DFT results

formula  case  functional  remark  IIR per cell (E ⊥ surface) [km/mol]
α-cristobalite SiO2(101) with a single-silanol density of 4.9 nm⁻²  band of the wag of CH2 bonded to C and Mo (mixed with the rock of CH3 bonded to C; one mode per cell) at the reacting site after the step O-MoCl4* + AlEt3 → O-MoEtCl3* + AlEt2Cl (earlier: MoCl5 binds at O-H and loses Cl as HCl), simulation cell of 1.6 nm²  PBEsol  not checked against measurements; another conformer than in r2SCAN+rVV10; the product may have lower forms  0.1
Si(100)-(2×1):H with one H bonded to each Si of every dimer  band of the Mo-Cl stretch of Cl bonded to Mo (mixed with the motion of the slab's own bonds; one mode per cell) at the reacting site after the step Si-H* + MoCl5 → Si-MoCl4* + HCl, simulation cell of 1.2 nm²  r2SCAN+rVV10  not checked against measurements; the product may have lower forms; less sure, as it couples to atoms that were held  0.3
bare Mo(110)  band of the C-C stretch of CH2 bonded to C and Ru (mixed with the C-C stretch of CH3 bonded to C; one mode per cell) at the reacting site after the step Ru(dmbd)(CO)3 → Ru(dmbd)(CO)2* + CO* (dmbd = 2,3-dimethylbutadiene), 1.1 nm² cell  rev-vdW-DF2  not checked against measurements; the product may have lower forms  0.0
amorphous InGaZnO4 with 6.9 OH per nm²  band of the Mo-O stretch of O bonded to Mo (the higher in wavenumber of 2 such; one mode per cell) at the reacting site after the step O-H* + O-MoO2Cl* → (O)2MoO2* + HCl (earlier: MoO2Cl2 binds at O-H and loses Cl as HCl), 1.2 nm² cell  r2SCAN+rVV10  not checked against measurements; one small patch, and a learned potential made the glass; the product may have lower forms  70